| compound | space group | case | theory | remark | result |
|---|---|---|---|---|---|
| trigonal VW3C2Si2 | P3m1 | - | PET-OMat-S (machine-learned potential) | - | elastic stiffness coefficient c44 151.6 GPa; polycrystalline Poisson's ratio ν (Hill average) 0.300; polycrystalline P-wave velocity 5.726 km s⁻¹; polycrystalline shear wave velocity 3.058 km s⁻¹; Debye temperature derived from elastic moduli 437.4 K |
| rhombohedral PbBaTe2 | R3m | - | PET-MAD-S 1.6 (machine-learned potential) | - | elastic stiffness coefficient c44 24.08 GPa; polycrystalline Poisson's ratio ν (Hill average) 0.273; polycrystalline P-wave velocity 3.001 km s⁻¹; polycrystalline shear wave velocity 1.677 km s⁻¹; Debye temperature derived from elastic moduli 163.8 K |
| rhombohedral Ga2In3P2Sb3 | R3m | - | DFT-LDA | - | elastic stiffness coefficient c44 25.78 GPa; polycrystalline Poisson's ratio ν (Hill average) 0.292; empirically estimated Vickers hardness 4.087 GPa; polycrystalline P-wave velocity 4.120 km s⁻¹; polycrystalline shear wave velocity 2.232 km s⁻¹; Debye temperature derived from elastic moduli 244.7 K |
| tetragonal MgSrSi | P42/mmc | - | SevenNet-0 (machine-learned potential) | - | elastic stiffness coefficient c44 4.49 GPa; polycrystalline Poisson's ratio ν (Hill average) 0.367 |
| cubic barium aluminum tantalate | Fm-3m | - | vdW-DF-cx | - | elastic stiffness coefficient c44 137.6 GPa; polycrystalline Poisson's ratio ν (Hill average) 0.233; polycrystalline P-wave velocity 6.555 km s⁻¹; polycrystalline shear wave velocity 3.866 km s⁻¹; Debye temperature derived from elastic moduli 547.0 K |
| hexagonal Al5Ru3 | P-6m2 | - | PET-OMat-S (machine-learned potential) | - | elastic stiffness coefficient c44 10.80 GPa; polycrystalline Poisson's ratio ν (Hill average) 0.390 |
| tetragonal ordered Mg0.2Zn0.8O | I-4m2 | - | MACE-MPA-0 (machine-learned potential) | - | elastic stiffness coefficient c44 66.65 GPa; polycrystalline Poisson's ratio ν (Hill average) 0.348; polycrystalline P-wave velocity 6.129 km s⁻¹; polycrystalline shear wave velocity 2.962 km s⁻¹; Debye temperature derived from elastic moduli 428.4 K |
| trigonal Al2Ru7 | P-3m1 | - | PET-OMat-S (machine-learned potential) | - | elastic stiffness coefficient c44 74.02 GPa; polycrystalline Poisson's ratio ν (Hill average) 0.327; polycrystalline P-wave velocity 5.985 km s⁻¹; polycrystalline shear wave velocity 3.034 km s⁻¹; Debye temperature derived from elastic moduli 419.9 K |
| rhombohedral InAl3AsBi3 | R3m | - | PET-OMAD-S (machine-learned potential) | - | elastic stiffness coefficient c44 16.16 GPa; polycrystalline Poisson's ratio ν (Hill average) 0.313; polycrystalline P-wave velocity 3.344 km s⁻¹; polycrystalline shear wave velocity 1.745 km s⁻¹; Debye temperature derived from elastic moduli 185.4 K |
| cubic CuCo4Zr | F-43m | - | DFT (PBEsol) | - | elastic stiffness coefficient c44 78.26 GPa; largest atomic spin magnetic moment 1.156 μ_B; polycrystalline Poisson's ratio ν (Hill average) 0.332; polycrystalline P-wave velocity 5.635 km s⁻¹; polycrystalline shear wave velocity 2.827 km s⁻¹; Debye temperature derived from elastic moduli 409.9 K |
| rhombohedral Cd3SnS2Se2 | R3m | - | PET-MAD-S 1.6 (machine-learned potential) | - | elastic stiffness coefficient c44 31.06 GPa; polycrystalline Poisson's ratio ν (Hill average) 0.310; polycrystalline P-wave velocity 4.092 km s⁻¹; polycrystalline shear wave velocity 2.149 km s⁻¹; Debye temperature derived from elastic moduli 253.3 K |
| SrPdGa3 | I4mm | - | PET-OMat-S (machine-learned potential) | - | elastic stiffness coefficient c44 26.34 GPa; polycrystalline Poisson's ratio ν (Hill average) 0.329; polycrystalline P-wave velocity 3.858 km s⁻¹; polycrystalline shear wave velocity 1.946 km s⁻¹; Debye temperature derived from elastic moduli 234.6 K |
| tetragonal zirconium germanate | I41/a | 15 GPa | PET-OMAD-S (machine-learned potential) | - | elastic stiffness coefficient c44 86.50 GPa; polycrystalline Poisson's ratio ν (Hill average) 0.344; polycrystalline P-wave velocity 8.014 km s⁻¹; polycrystalline shear wave velocity 3.907 km s⁻¹; Debye temperature derived from elastic moduli 611.1 K |
| cubic AlAgSr2 | Fm-3m | - | DFT (PBEsol) | - | elastic stiffness coefficient c44 25.84 GPa; Drude plasma energy ħω_p averaged over directions 4.083 eV; direction-averaged ρλ 15.83 10⁻¹⁶ Ω m²; polycrystalline Poisson's ratio ν (Hill average) 0.298; polycrystalline P-wave velocity 3.454 km s⁻¹; polycrystalline shear wave velocity 1.854 km s⁻¹ |
| cubic NbCrBa2S6 | Fm-3m | - | DFT (PBEsol) | not the ground state | elastic stiffness coefficient c44 38.22 GPa; highest Gamma-point phonon wavenumber of the calculated cell 442.6 1/cm; largest atomic spin magnetic moment 2.378 μ_B; polycrystalline Poisson's ratio ν (Hill average) 0.293; polycrystalline P-wave velocity 5.253 km s⁻¹; polycrystalline shear wave velocity 2.842 km s⁻¹ |
| trigonal Be4CdMgTe6 | P3m1 | - | SevenNet-0 (machine-learned potential) | - | elastic stiffness coefficient c44 10.75 GPa; polycrystalline Poisson's ratio ν (Hill average) 0.358; polycrystalline P-wave velocity 3.619 km s⁻¹; polycrystalline shear wave velocity 1.702 km s⁻¹; Debye temperature derived from elastic moduli 191.4 K |
| trigonal MoHfS3Te | P3m1 | - | rVV10 | - | elastic stiffness coefficient c44 7.43 GPa; polycrystalline Poisson's ratio ν (Hill average) 0.363 |
| hexagonal KGeAs | P63mc | - | PET-OMAD-S (machine-learned potential) | - | elastic stiffness coefficient c44 20.83 GPa; polycrystalline Poisson's ratio ν (Hill average) 0.241; polycrystalline P-wave velocity 3.945 km s⁻¹; polycrystalline shear wave velocity 2.304 km s⁻¹; Debye temperature derived from elastic moduli 254.4 K |
| tetragonal Zn4HfSc | P4/mmm | - | PET-MAD-S 1.6 (machine-learned potential) | - | elastic stiffness coefficient c44 62.62 GPa; polycrystalline Poisson's ratio ν (Hill average) 0.273; polycrystalline P-wave velocity 4.302 km s⁻¹; polycrystalline shear wave velocity 2.403 km s⁻¹; Debye temperature derived from elastic moduli 312.1 K |
| cubic IrMo2Ti | F-43m | - | DFT (PBEsol) | - | elastic stiffness coefficient c44 103.4 GPa; Drude plasma energy ħω_p averaged over directions 4.227 eV; direction-averaged ρλ 10.92 10⁻¹⁶ Ω m²; polycrystalline Poisson's ratio ν (Hill average) 0.323; polycrystalline P-wave velocity 5.807 km s⁻¹; polycrystalline shear wave velocity 2.970 km s⁻¹ |
| TaNbPt4Al6 | I4/mmm | - | PET-OMat-S (machine-learned potential) | - | elastic stiffness coefficient c44 77.28 GPa; polycrystalline Poisson's ratio ν (Hill average) 0.342; polycrystalline P-wave velocity 4.309 km s⁻¹; polycrystalline shear wave velocity 2.114 km s⁻¹; Debye temperature derived from elastic moduli 282.5 K |
| tetragonal Al3Ag2Ta | P4mm | - | MACE-MPA-0 (machine-learned potential) | doubtful: the cell is unstable against strain in DFT | elastic stiffness coefficient c44 20.59 GPa; polycrystalline Poisson's ratio ν (Hill average) 0.388; polycrystalline P-wave velocity 4.278 km s⁻¹; polycrystalline shear wave velocity 1.833 km s⁻¹; Debye temperature derived from elastic moduli 242.1 K |
| Cu2TlAlSe4 | I-42m | - | PET-OMat-S (machine-learned potential) | - | elastic stiffness coefficient c44 31.81 GPa; polycrystalline Poisson's ratio ν (Hill average) 0.322; polycrystalline P-wave velocity 3.790 km s⁻¹; polycrystalline shear wave velocity 1.942 km s⁻¹; Debye temperature derived from elastic moduli 223.7 K |
| hexagonal RbCsS | P63/mmc | - | PET-OMAD-S (machine-learned potential) | - | elastic stiffness coefficient c44 18.12 GPa; polycrystalline Poisson's ratio ν (Hill average) 0.236; polycrystalline P-wave velocity 2.945 km s⁻¹; polycrystalline shear wave velocity 1.731 km s⁻¹; Debye temperature derived from elastic moduli 176.9 K |
| ZrNi2B2 | I4/mmm | - | SevenNet-l3i5 (machine-learned potential) | - | elastic stiffness coefficient c44 105.2 GPa; polycrystalline Poisson's ratio ν (Hill average) 0.300; polycrystalline P-wave velocity 6.903 km s⁻¹; polycrystalline shear wave velocity 3.689 km s⁻¹; Debye temperature derived from elastic moduli 559.2 K |
| InB3As2Sb2 | R3m | - | PET-MAD-S 1.6 (machine-learned potential) | - | elastic stiffness coefficient c44 41.23 GPa; polycrystalline Poisson's ratio ν (Hill average) 0.250; empirically estimated Vickers hardness 7.964 GPa; polycrystalline P-wave velocity 5.195 km s⁻¹; polycrystalline shear wave velocity 3.001 km s⁻¹; Debye temperature derived from elastic moduli 370.7 K |
| tetragonal NiCoMo2Ti8 | I4/mmm | - | EAM (force field) | - | elastic stiffness coefficient c44 86.20 GPa; polycrystalline Poisson's ratio ν (Hill average) 0.339; polycrystalline P-wave velocity 5.768 km s⁻¹; polycrystalline shear wave velocity 2.849 km s⁻¹; Debye temperature derived from elastic moduli 376.9 K |
| trigonal Au2Ca2AsP | P3m1 | - | PET-MAD-S 1.6 (machine-learned potential) | - | elastic stiffness coefficient c44 25.95 GPa; polycrystalline Poisson's ratio ν (Hill average) 0.287; polycrystalline P-wave velocity 3.892 km s⁻¹; polycrystalline shear wave velocity 2.127 km s⁻¹; Debye temperature derived from elastic moduli 253.3 K |
| cubic InPdPtSc | F-43m | - | HSE06 hybrid DFT | - | elastic stiffness coefficient c44 71.94 GPa; polycrystalline Poisson's ratio ν (Hill average) 0.361 |
| trigonal In6NP5 | P3m1 | - | DFT (PBEsol) | - | elastic stiffness coefficient c44 27.82 GPa; polycrystalline Poisson's ratio ν (Hill average) 0.310; empirically estimated Vickers hardness 4.676 GPa; polycrystalline P-wave velocity 4.734 km s⁻¹; polycrystalline shear wave velocity 2.485 km s⁻¹; Debye temperature derived from elastic moduli 288.2 K |
| tetragonal Ga4P2BiSb | P-4m2 | - | DFT (PBEsol) | - | elastic stiffness coefficient c44 38.87 GPa; polycrystalline Poisson's ratio ν (Hill average) 0.273; polycrystalline P-wave velocity 4.287 km s⁻¹; polycrystalline shear wave velocity 2.395 km s⁻¹; Debye temperature derived from elastic moduli 272.5 K |
| hexagonal SnInAg6 | P-6m2 | - | MACE-MPA-0 (machine-learned potential) | - | elastic stiffness coefficient c44 19.69 GPa; polycrystalline Poisson's ratio ν (Hill average) 0.361; polycrystalline P-wave velocity 3.077 km s⁻¹; polycrystalline shear wave velocity 1.433 km s⁻¹; Debye temperature derived from elastic moduli 179.3 K |